First-principles data

## V6FeRu in Cmmm, No. 65
DFT-r2SCAN results
ΘCW: -1020 K

## YCo2Ga3 in Cmcm
DFT-r2SCAN results
remark: The state that began with all its spins parallel has lost its moments, and lies 15 meV per spin above this order in r2SCAN, which is far less than parallel spins do in the model. So its spins don't follow the model, and none of these values can be relied on
ΘCW: -267 K